{"formula": "MgIn₂HfO₆", "sg": "R3̄, no. 148", "xc": "DFT-PBEsol", "remark": "doubtful: the cells may differ in a second way, such as a distortion that only some of them made, so their differences needn't come from the stated change", "bulk modulus B [GPa]": 137}
{"formula": "Cd₂GeS₄", "sg": "I4̄2m, no. 121", "xc": "DFT-PBEsol", "bulk modulus B [GPa]": 33}
{"formula": "Ba2PtCu", "sg": "Amm2", "xc": "DFT-PBEsol", "bulk modulus B [GPa]": 32}
{"formula": "Ti₂MoPt", "sg": "P4/mmm, no. 123", "xc": "DFT-r2SCAN", "bulk modulus B [GPa]": 196}
{"formula": "FeZn₁₂", "sg": "Im3̄, no. 204", "xc": "PET-OMat-S (machine-learned potential)", "bulk modulus B [GPa]": 72}
{"formula": "Rb₂ReF₆", "sg": "P3̄m1, no. 164", "xc": "DFT-PBEsol", "bulk modulus B [GPa]": 26}
{"formula": "W₂CoPt₂Ni", "sg": "P4mm, no. 99", "case": "on the lattice of Fe2CoPt2Ni", "xc": "MACE-MPA-0 (machine-learned potential)", "bulk modulus B [GPa]": 396}
{"formula": "BaNi₃Si", "sg": "P4/nmm, no. 129", "xc": "DFT-r2SCAN", "bulk modulus B [GPa]": 92}